Computed values

DFT (r2SCAN) gives Li4Y3NpSe8 (R-3m, #166) a hole effective mass in the ab plane of 2.1 mₑ and an effective hole mass along the crystallographic c axis of 12 mₑ.